AgTmTe2 in P-3m1 | DFT-r2SCAN | holes' deformation potential 2.1 eV | share of polar phonons in the pure crystal's scattering of holes at 300 K 93 %
CuBe2BS4 in I-4, temperature: 300, bands: hse06, carriers: holes, doping: 19 | strained cells' levels (r²SCAN, without spin-orbit coupling) | holes' deformation potential 1.3 eV